Simulation summary

PBEsol on r2SCAN+rVV10 geometries predicts that a freestanding (101)-oriented tetragonal HfO2 (P42/nmc) thin film with a thickness of 6 cation layers (indexed on a 3.6 × 3.6 × 5.2 Å cell, bare, doped with 1 Y for Hf and 1 interstitial H per 45 Å² cell, dopants in the outermost cation layer) (remark: the same calculation in r2SCAN+rVV10 missed its lab check; the doped film is only metastable; the doped film is only metastable with the dopants in the middle) has a ΔE_seg of Y from the middle of the slab (favorable if < 0) of -2.160 eV per Y.

r2SCAN ΔSCF predicts that a vacancy of O next to interstitial H in anatase TiO2 (space group I41/amd) (charge +1, atom: Ti with 6 O at 1.91 to 2.02 Å, 4.3 Å from the defect) (remark: such values missed their lab check, which had only other elements; the H fills the vacancy) has a Ti 2p XPS chemical shift relative to the defect-free host of 0.17 eV, an initial-state contribution to the Ti 2p core-level shift relative to the perfect crystal of 0.20 eV and a final-state relaxation contribution to the Ti 2p BE shift from the perfect-lattice value of -0.03 eV.

PBEsol on r2SCAN geometries predicts that Zn on Si's site in Ti5Si3 (space group P63/mcm) (remark: not checked against measurements) has a Zn impurity formation energy, referenced to bulk Zn and bulk Si of 1.98 eV.

LDA on r2SCAN+rVV10 geometries predicts that a free-standing (001) slab of monoclinic (P21/c) Hf0.5Zr0.5O2 with 6 cation layers (Hf/Zr in alternate layers, double-sided adsorption, 2 H2O per side, cell area 27 Å²) (remark: not checked against measurements; sensitive to the arrangement of H) has an abs. face-to-face vacuum-level offset of 0.23 eV.

PBE0-D3(BJ)//ωB97X-D3(BJ) gives dissociative electron attachment to gas-phase InF3(THF) yielding InF3⁻ and tetrahydrofuran (thf: tetrahydrofuran) (remark: not checked against measurements) a 0 K thermochemical threshold energy of -1.22 eV.

r2SCAN+rVV10 gives the etch step (*O)3SiBr + HF(g) + H2O(g) → (*O)2SiBrF + *OH + H2O(g) (HF breaking the Si-O back bond, with H2O as the proton's relay) on low-cristobalite SiO2(101) carrying 4.9 single silanol (≡Si–OH) sites per nm² (A_cell = 1.63 nm²) (remark: not checked against measurements; a better way to the gas may need less) a desorption energy E_des of the volatile product of 0.75 eV.

scalar-relativistic Hartree-Fock gives an isolated neutral C–Ag atom pair (state: lowest found, energy reference: free atoms) (remark: not checked against measurements) a V(r = 0.15 Å) of 9289.0 eV, a V(r = 0.2 Å) of 5475.1 eV, a V(r = 0.25 Å) of 3442.0 eV, a V(r = 0.3 Å) of 2252.3 eV, a V(r = 0.35 Å) of 1534.7 eV and a V(r = 0.4 Å) of 1087.8 eV.

HSE06 (relaxed in HSE06) + transition-state theory with r2SCAN prefactors gives interstitial H in amorphous In-Ga-Sn-O with an In:Ga:Sn atomic ratio of 4:1:1 (N = 155 atoms, sample 1) (remark: a learned potential made the glass; the activation energy is too high, to judge by measurements) an activation energy of the defect diffusion coefficient, charge +1, 100–400 °C of 1.31 eV and a log10 of the pre-exponential factor of the diffusion coefficient in cm²/s, q = +1, from 100 to 400 °C of -1.9.

r2SCAN-D4//ωB97X-D3(BJ) gives the gas-phase dissociative ionization e⁻ + Si(nBu)F2 → SiF2⁺ + nBu + 2 e⁻ (remark: not checked against measurements) a 0 K thermochemical threshold energy of 12.22 eV.

optB88-vdW//rev-vdW-DF2 predicts that the reaction Ir(CH2CHCH2)2* → Ir(CH2CHCH2)(CH2CHCH)* + H* on Ir(211) (remark: the same calculation in rev-vdW-DF2 missed its lab check) has a reaction barrier measured from the adsorbed reactant of 0.48 eV.

harmonic transition-state theory on RPBE//rev-vdW-DF2 predicts that H loss from adsorbed AlH(CH3)2 to give Al(CH3)2* and H* on Al/Sc-terminated Al3Sc(111) with 16.4 atoms/nm² of predeposited Al (slab cell with a surface area of 1.16 nm²) (remark: the surface itself rearranges; the layer rearranges into a lower form than its reference; an adsorbed state may be short-lived; the barrier may be too high, as the path starts above the reactants' lowest state; counts from the reactant's rearranged layer) has a base-10 logarithm of the forward reaction rate constant in s⁻¹ at 200 °C of 7.7, a base-10 logarithm of the forward reaction rate constant in s⁻¹ at 300 °C of 8.7, a base-10 logarithm of the forward reaction rate constant in s⁻¹ at 400 °C of 9.4 and a log10(k_rev/s⁻¹) at 300 °C, per site at unit coverages of 10.6.

ωB97X-D3(BJ) gives the reactant complex of the gas-phase reaction HfCpCl3 + Si(NH2)4 → Hf(NH2)Cl3 + Si(NH2)3(cyclo[CHCHCHCHCH]) (singlet; second reactant: a molecular model of an amino group; surface modeled: silicon nitride) a Hf–C distance (bond broken in the reaction) of 2.51 Å, a Mayer bond order of the Hf–C bond broken in the reaction of 1.75, a Si–N distance (bond broken in the reaction) of 1.77 Å, a Mayer bond order of the Si–N bond broken in the reaction of 1.03, a separation of the hafnium and nitrogen atoms between which the reaction forms a bond of 2.40 Å and a MBO(Hf–N) for the bond formed during the reaction of 0.48.

r2SCAN predicts that off-center O on W's site in tungsten silicide (W5Si3) (space group I4/mcm) (W-16k site) (remark: not checked against measurements) has a defect formation energy relative to the lowest-energy O site at the W-rich limit where a native defect becomes spontaneous of 0.63 eV, a defect formation energy relative to the lowest-energy O site at the Si-rich limit where a native defect becomes spontaneous of 0.23 eV and a relative formation energy of O (most stable site = 0) at chemical potentials midway between the two limits of 0.23 eV.

transition-state theory on optB88-vdW//r2SCAN+rVV10 gives MoO2Cl2 adsorbed on a full inhibitor layer of aniline (bound by aniline → C6H6N* + ½ H2; 2.0 per nm²), less one molecule per cell, on clean Co(0001) (in-plane cell area 1.47 nm²) (remark: not checked against measurements; with estimated vibrations) an Arrhenius Ea for molecular desorption at 400 °C of 2.59 eV, a log10 of the rate coefficient for molecular desorption in s⁻¹ at 250 °C of -7.8, a log10 of the rate coefficient for molecular desorption in s⁻¹ at 400 °C of -2.2 and a log10 of the rate coefficient for molecular desorption in s⁻¹ at 550 °C of 1.3.

PBE0-D3(BJ)//ωB97X-D3(BJ) gives the gas-phase dissociative electron attachment e⁻ + SbH2(NEtMe) → SbH2 + NEtMe⁻ (remark: not checked against measurements) a 0 K thermochemical threshold energy of 1.41 eV.

transition-state theory on r2SCAN+rVV10 gives the reaction Hf(NMe2)4 → HfC8H24N4(H)* (in which the surface's O-H bond parts, with what it took from the surface in brackets; Hf(NMe2)4 = tetrakis(dimethylamido)hafnium) at a full inhibitor layer of butanethiol (bound by BuSH + OH* → C4H9S* + H2O; 3.3 per nm²), less one molecule per cell, on amorphous HfO2 with 6.7 OH per nm² (1.19 nm² cell, gas at 10 Pa) (remark: not checked against measurements; from a constrained structure, not a true saddle; one patch of a glass that a learned potential made; the product can fall back, so it assumes a further step that takes 1 s; with estimated vibrations) a log10 of the net turnover frequency in s⁻¹ at 150 °C, neglecting competing reactions of 1.3, a log10 of the net turnover frequency in s⁻¹ at 250 °C, neglecting competing reactions of -2.9 and a log10 of the net turnover frequency in s⁻¹ at 350 °C, neglecting competing reactions of -5.8.